Relaxed structures from a DFT study of the reaction SiCl4* → SiCl3* + Cl* on Ni/Si-terminated NiSi(111) precovered with 1.9 Me-amd per nm²

They can include metastable forms and reference structures, such as a clean host or a free molecule. Learned potentials proposed many of the starting structures, and made any amorphous part.

A slab (C12H27N6Ni56Si64), relaxed in rev-vdW-DF2 with the first 68 atoms held:
165
Lattice="12.7812 0 0 -2.3901 12.0786 0 0 0 27.5" pbc="T T F"
Si 12.391 1.375 6
Si 5.402 4.395 6
Si 11.195 7.415 6
Si 4.207 10.434 6
Ni 7.761 0.351 6.214
Ni 0.773 3.371 6.214
Ni 6.566 6.391 6.214
Ni -0.422 9.41 6.214
Si 2.795 2.331 6.349
Si 8.588 5.351 6.349
Si 1.6 8.37 6.349
Si 7.393 11.39 6.349
Si 8.068 2.721 6.425
Si 1.08 5.741 6.425
Si 6.873 8.76 6.425
Si -0.115 11.78 6.425
Ni 10.09 1.681 6.56
Ni 3.102 4.701 6.56
Ni 8.895 7.721 6.56
Ni 1.907 10.74 6.56
Si 5.46 0.657 6.774
Si 11.253 3.677 6.774
Si 4.265 6.697 6.774
Si 10.058 9.716 6.774
Ni 4.741 2.824 7.511
Ni 10.534 5.844 7.511
Ni 3.546 8.863 7.511
Ni 9.339 11.883 7.511
Ni 1.213 1.257 7.78
Ni 7.007 4.277 7.78
Ni 0.018 7.296 7.78
Ni 5.811 10.316 7.78
Si 7.483 0.404 8.517
Si 0.494 3.424 8.517
Si 6.288 6.443 8.517
Si -0.701 9.463 8.517
Ni 8.646 2.4 8.731
Ni 1.658 5.42 8.731
Ni 7.451 8.439 8.731
Ni 0.463 11.459 8.731
Si 10.668 1.36 8.866
Si 3.16 1.75 8.942
Si 3.68 4.379 8.866
Si 8.953 4.77 8.942
Si 9.473 7.399 8.866
Si 1.965 7.789 8.942
Si 2.485 10.419 8.866
Si 7.758 10.809 8.942
Ni 5.182 0.71 9.077
Ni 10.975 3.73 9.077
Ni 3.987 6.749 9.077
Ni 9.78 9.769 9.077
Si 6.345 2.706 9.291
Si -0.643 5.725 9.291
Si 5.15 8.745 9.291
Si -1.838 11.765 9.291
Ni -0.167 1.853 10.028
Ni 5.627 4.873 10.028
Ni -1.362 7.892 10.028
Ni 4.432 10.912 10.028
Ni 9.087 0.286 10.296
Ni 2.099 3.305 10.296
Ni 7.892 6.325 10.296
Ni 0.903 9.345 10.296
Si 8.368 2.453 11.033
Si 1.38 5.472 11.033
Si 7.173 8.492 11.033
Si 0.185 11.512 11.033
Ni 9.504 4.459 11.249
Ni 2.525 7.491 11.242
Ni 8.332 10.47 11.229
Ni 3.733 1.453 11.265
Si 5.737 0.36 11.417
Si 11.494 3.383 11.401
Si 4.543 6.427 11.4
Si 10.362 9.412 11.424
Si 2.853 9.845 11.44
Si 11.017 0.763 11.456
Ni 6.018 2.735 11.541
Si 4.013 3.841 11.46
Si 9.852 6.794 11.474
Ni -0.91 5.733 11.595
Ni 4.876 8.771 11.56
Ni -2.124 11.774 11.577
Si 1.461 1.691 11.726
Si 0.236 7.748 11.71
Si 6.032 10.785 11.796
Si 7.226 4.724 11.866
Ni 7.677 0.887 12.529
Ni 0.631 3.858 12.572
Ni 6.505 6.927 12.608
Ni -0.493 9.947 12.595
Ni 8.761 8.348 12.825
Ni 9.918 2.291 12.864
Ni 2.882 5.417 12.892
Ni 1.769 11.404 12.851
Si 9.249 4.385 13.633
Ni 3.391 9.509 13.604
Si 7.971 10.379 13.606
Ni 11.46 0.381 13.672
Si 3.386 1.365 13.67
Ni 4.446 3.454 13.672
Ni 10.441 6.42 13.705
Si 6.454 2.388 13.846
Ni 1.054 1.448 13.863
Si 4.886 5.816 13.871
Ni -0.13 7.689 13.863
Si 5.304 8.416 13.932
Si 11.887 2.643 13.985
Si -0.161 5.482 14.025
Si 10.702 8.806 14.018
Ni 5.645 10.682 14
Si -1.843 11.297 13.973
Si 3.707 11.891 14.015
Si 2.284 7.378 14.094
Si 1.194 9.55 14.136
Si 2.211 3.579 14.21
Ni 6.895 4.708 14.15
Si 8.209 6.63 14.232
Si 9.268 0.502 14.256
N 11.924 3.382 15.585
C 0.125 4.493 15.728
N 1.507 3.977 15.779
H 8.62 8.898 15.89
N 7.963 6.92 16.009
N 2.441 7.556 15.992
N 1.276 9.589 15.971
H 0.181 11.369 15.951
N 6.838 4.91 16.14
H 3.351 5.686 16.155
H 10.311 2.282 16.319
H 5.448 3.364 16.302
H 10.062 4.043 16.412
C 10.823 3.237 16.518
C 1.962 8.634 16.632
C 8.437 8.139 16.661
C 0.741 10.76 16.674
H 2.851 2.752 16.826
H 11.571 5.808 16.82
C 7.393 5.931 16.752
C 3.25 6.601 16.75
C 6.188 3.874 16.935
C -0.191 5.404 16.912
H 0.501 6.256 16.899
C 1.872 3.233 16.98
H 4.258 7.005 16.955
H 1.548 11.392 17.082
H 1.134 2.439 17.206
H 9.383 7.982 17.209
H 6.912 3.111 17.276
H 7.676 8.545 17.346
H 0.049 10.472 17.48
H 11.174 3.221 17.562
H 2.773 6.322 17.703
H 5.659 4.283 17.812
H 1.957 3.895 17.861
H -0.105 4.887 17.883
C 2.222 8.78 18.106
C 7.436 6.035 18.257
H 3.298 8.675 18.309
H 1.896 9.749 18.489
H 6.515 6.497 18.65
H 8.282 6.646 18.59
H 7.53 5.042 18.71
H 1.703 7.992 18.674
